DFT results

When CHC(C)C(CH3)CO adsorbed on Ru(10-15) is calculated with rev-vdW-DF2 (remark: this method missed its lab check), the ΔE_f (vs. CH4(g), H2O(g), H2(g)) is 4.99 eV.